Calculated properties

[DFT-r2SCAN] tetragonal ScNiCu in I4mm: volume = 14.3 Å³ per atom
[EAM (force field)] tetragonal W4Mo5 in I4/mmm: volume = 15.8 Å³ per atom
[r²SCAN+rVV10] WMoS2Se2 in Pmc21: volume = 19.5 Å³ per atom
[DFT-r2SCAN] rhombohedral CuCoS2 in R-3m: volume = 16.1 Å³ per atom
[DFT-HSE06] rhombohedral FrNa2Cu3P2 in R-3m: volume = 24.2 Å³ per atom
[DFT-HSE06] tetragonal ZnCP2 in I-42d: volume = 24.9 Å³ per atom
[DFT-PBEsol] CoNi4Cu3 in P3m1: volume = 10.7 Å³ per atom
[DFT-HSE06] orthorhombic ScMo2Al3In in Fmm2: volume = 17.2 Å³ per atom